Ru(0001), with a quarter layer of O in hcp hollows (2×2), reaction Hf(MeCp)2Me(OMe) → Hf(MeCp)2(OMe)* + Me* (Hf(MeCp)2Me(OMe) = methoxo(methyl)bis(methylcyclopentadienyl)hafnium), 1.01 nm² cell by r2SCAN+rVV10 (remark: not checked against measurements) → reaction energy before product desorption, relative to the separated reactants, with the surface annealed -2.81 eV
non-crystalline HfO<sub>2</sub> with 6.7 surface OH groups per square nanometer, HfCl4 adsorbed on a full inhibitor layer of 1,3-dimethylimidazol-2-ylidene (bound by IMe + H* → C5H9N2*; 0.8 per nm²), 1.19 nm² cell by ωB97M-V//r2SCAN+rVV10 (remark: not checked against measurements; one patch of a glass that a learned potential made) → molecular adsorption energy (negative if bound) -3.44 eV